GeCdZn5Se7 (space group R3m) | PET-OMat-S (machine-learned potential) | formation energy from the elements: -0.6 eV atom⁻¹
ordered Sc₀.₅Al₀.₅N (space group R3m, no. 160) | DFT-PBEsol | atomic volume: 12 Å³ per atom
silicon monotelluride (SiTe) (space group Cmc2₁, no. 36), -3% biaxial (010) strain at constant perpendicular cell length | GW (G0W0@r2SCAN) | calculated minimum direct band gap: 1.097 eV
TaMo2N3 (space group Amm2) | DFT-HSE06 | DOS near E_F (about ±0.2 eV): 0.411 states/eV per atom
Sn₃Si₂Ge (space group Imm2, no. 44), -1% (001) biaxial strain | DFT-r2SCAN (remark: without LO-TO splitting) | top zone-centre optical mode: 390 cm^-1
WZnCdMgO₆ (space group R3, no. 146) | SevenNet-l3i5 (machine-learned potential) | atomic volume: 12 Å³ per atom
strontium iridium germanide SrIrGe₃ (space group I4mm, no. 107), lattice parameters set to SrNiGe₃ values | DFT-r2SCAN | average nearest-neighbor distance: 2.565 angstrom | ⟨d⟩ from the Ir site to its 5 NNs: 2.420 angstrom
Zn₃CaSeTe₃ (space group R3m, no. 160) | DFT-r2SCAN | formation energy from the elements: -0.9 eV atom⁻¹
strontium indium tin hydride SrInSnH (space group P3m1, no. 156) | DFT (LDA) | atomic volume: 23 Å³ per atom
ordered MnSe₀.₁₂₅Te₀.₈₇₅ (space group P3m1, no. 156) | r2SCAN+rVV10 (remark: not the ground state) | atomic volume: 31 Å³ per atom
Sn5Pb4Si3 (space group P3m1) | DFT-r2SCAN | atomic volume: 33 Å³ per atom
lanthanum palladium oxide LaPdO₄ (space group P1̄, no. 2) | DFT-r2SCAN (remark: doubtful: the cells may be in different spin or electronic states, so their differences needn't come from the stated change; without LO-TO splitting) | top zone-centre optical mode: 929 cm^-1
BaCuGa (space group P-6m2) | HISS | atomic volume: 27 Å³ per atom
ordered In₂Se₂.₅S₀.₅ (space group Cm, no. 8) | HSE06+D3(BJ) | calculated band gap E_g: 1.1 eV
Sr2CaAlN3 (space group P4/mmm) | BEEF-vdW | atomic volume: 19 Å³ per atom
Ag-Cu compound Ag₇Cu (space group Fm3̄m, no. 225), lattice parameters set to Pt₇Cu values | DFT-r2SCAN | DOS near E_F (about ±0.2 eV): 0.259 states/eV per atom
α-quartz SiO2 (space group P3221) | PBEsol+D3 | ΔE relative to P41212: -20.32 meV per atom
CaCo₂SiSn (space group I4mm, no. 107) | HISS | atomic volume: 17 Å³ per atom
potassium bismuth fluoride KBiF₄ (space group I4₁/amd, no. 141) | DFT-PBEsol | average electron effective mass: 1.14 m_0
Ti-Pt compound Ti₃Pt₄ (space group I4/mmm, no. 139), uniaxially strained by +0.8% along [100] | MEAM (force field) | atomic volume: 16 Å³ per atom
AlIn₃N₃Sb (space group P3m1, no. 156) | DFT-PBEsol | lowest Γ-point phonon frequency excluding acoustic modes (imaginary reported as negative): 40.30 cm^-1
lanthanum zirconium cobalt silicide LaZrCo₂Si₂ (space group P3̄m1, no. 164), -1% (0001) biaxial strain | SevenNet-l3i5 (machine-learned potential) | energy difference ΔE with respect to the unstrained lattice: 2.627 meV per atom | mean in-plane stress σ_∥ (positive = tensile): -2.427 GPa
ordered Ge₀.₇₅Si₀.₂₅ (space group R3m, no. 160), +2% (0001) biaxial strain | HSE12 | calculated minimum direct band gap: 0.867 eV | energy difference ΔE with respect to the unstrained lattice: 10.87 meV per atom | mean in-plane stress σ_∥ (positive = tensile): 3.992 GPa
LuYF₂Cl₄ (space group C2, no. 5) | rev-vdW-DF2 | atomic volume: 20 Å³ per atom